At the RPBE level, a 5-atom Mn cluster on Mo(110) (unreacted with the surface) (remark: the same calculation in r2SCAN+rVV10 missed its lab check) shows an energy of the heaped or upright form less the flat-lying form of 1.05 eV. At the binary-encounter-Bethe (BEB) theory on Hartree-Fock orbitals with an ωB97M-V threshold level, gaseous CrO2(NEtMe)2 (name: bis(ethylmethylamido)dioxochromium) (remark: not checked against measurements; its ionization threshold is unsure) shows a total electron-impact ionization cross section at 50 eV of 22.4 Å², a total electron-impact ionization cross section at 70 eV of 24.6 Å², a total electron-impact ionization cross section at 100 eV of 24.7 Å², a total electron-impact ionization cross section at 200 eV of 20.4 Å², a total electron-impact ionization cross section at 500 eV of 12.4 Å² and a total electron-impact ionization cross section at 1000 eV of 7.62 Å². According to r2SCAN+rVV10, Ca-Zr co-doped wurtzite AlN with 16.7% Ca and 16.7% Zr on the cation sites (ε = +1% (biaxial), (0001) film, Al32Ca8Zr8N48 SQS supercell, collective wurtzite-to-wurtzite inversion via the layered-hexagonal geometry) has a mean travel of the anions relative to the cations of 1.056 Å and an effective charge of an anion over its travel of -3.06 e. At the LAK on r2SCAN geometries level, a Ga atom (bonded to 4 O; to 5 O without the defect; 2.03 Å from the defect) at an O vacancy (charge +2; the missing O was bonded to 1 In and 2 Ga; nearest metals Ga at 2.0 Å, Ga at 2.1 Å, In at 2.2 Å, Ga at 3.3 Å and Ga at 3.5 Å) in amorphous In-Ga oxide (In:Ga = 1:2) (remark: such values missed their lab check; a learned potential made the glass) shows a quadrupole coupling C_Q of ⁷¹Ga of -11.2 MHz.